An O atom (bonded to 1 In, 1 Ga and 1 Zn; to 2 In, 1 Ga and 1 Zn without the defect; 2.92 Å from the defect) at an O vacancy (charge +2; the missing O was bonded to 1 In, 1 Ga and 1 Zn; nearest metals Zn at 2.3 Å, Zn at 2.8 Å, Ga at 3.0 Å, Ga at 3.0 Å and In at 3.2 Å) in InGaZnO4 quenched into the amorphous state at 3 K ps⁻¹ was studied in DFT-r2SCAN (remark: such values missed their lab check; a learned potential made the glass), where its C_Q(¹⁷O) equals 5.60 MHz and its asymmetry ηQ of the quadrupole coupling tensor equals 0.36.